crystal, space group, system, theory, modulus of rigidity (G) [GPa], modulus of elasticity in tension [GPa]
Cu3O4, P4/m, -, r2SCAN+U, 19, 50
Ag2NiMnO4, P2/m, -, r2SCAN+U, 44, 121
La4O2NTe2F, C222, -, DFT (r2SCAN), 33, 85
LuMn4CuBe9As10, Cm, -, DFT (r2SCAN), 48, 121
CdIn2GeN4, I-4, -, r2SCAN+rVV10, 62, 164
Hf2Co, I4/mcm, no spin, DFT (r2SCAN), 33.1, 92.2
Co2Si3Se3, R-3, -, r2SCAN+rVV10, 92, 219
PtSnSe, P2_13, -, r2SCAN+rVV10, 63, 161
CuTe, P-3m1, -, r2SCAN+D4, 11, 30
BaInO3, Pm-3m, -, DFT (r2SCAN), 46, 122
MgGaAlSiN4, Pc, -, r2SCAN+rVV10, 117, 293
TlDySe2, R-3m, -, r2SCAN+rVV10, 27, 69